Bi4SnSe7 (space group P-3m1, #164) by r2SCAN+rVV10 → hole effective mass in the ab plane 0.67 mₑ, effective hole mass along the crystallographic c axis 0.80 mₑ
ordered Mg0.5Hg0.5Te (space group P3m1, #156) by r2SCAN+rVV10 → hole effective mass in the ab plane 1.4 mₑ, effective hole mass along the crystallographic c axis 1.1 mₑ